PBEsol predicts that the (10-10) YbAuIn surface (No. 189) (13.5 Å film) has a surface energy per unit area of 1.12 J/m^2.
r2SCAN gives the (311) surface of α′-Ag3In (Pm-3m) (7.5 Å film) a surface energy per unit area of 0.90 J/m^2.
TM predicts that the (110) surface of Ta2Pd3 (I4/mmm) (7.9 Å film) (remark: doubtful: it includes the strain energy of another functional's geometry) has a surface energy per unit area of 2.67 J/m^2.
BEEF-vdW predicts that the (100) Ti3Se surface (No. 82) (10.1 Å film) (remark: doubtful: it includes the strain energy of another functional's geometry) has a surface energy per unit area of 1.75 J/m^2.
HISS predicts that the (100) NbZnGa surface (No. 129) (9.2 Å film) (remark: doubtful: it includes the strain energy of another functional's geometry) has a surface energy per unit area of 2.19 J/m^2.
HSE06 gives the (10-10) Mg2Au4CuSn surface (No. 166) (6.6 Å film) (remark: doubtful: it includes the strain energy of another functional's geometry) a surface energy per unit area of 0.89 J/m^2.
HSE06 predicts that the (100) surface of Ba2Au (I4/mcm) (11.8 Å film) (remark: doubtful: it includes the strain energy of another functional's geometry) has a surface energy per unit area of 0.19 J/m^2.
LDA gives the (11-20) FrLuS2 surface (No. 166) (9.9 Å film) (remark: doubtful: it includes the strain energy of another functional's geometry) a surface energy per unit area of 0.66 J/m^2.
r2SCAN gives the (110) surface of Fe4Pt5 (I4/mmm) (5.7 Å film) a surface energy per unit area of 2.33 J/m^2.
HISS predicts that the (101) Co5InAl4 surface (No. 123) (11.1 Å film) (remark: doubtful: it includes the strain energy of another functional's geometry) has a surface energy per unit area of 0.44 J/m^2.
r2SCAN predicts that the (101) gallium-III surface (No. 139) (9.5 Å film) has a surface energy per unit area of 0.41 J/m^2. Experimentally, Ga (Cmce) has a mean surface energy of 0.767 J/m² (283 to 293 K).
PBEsol gives the (110) MgInSnBi surface (No. 99) (7.3 Å film) a surface energy per unit area of 0.46 J/m^2.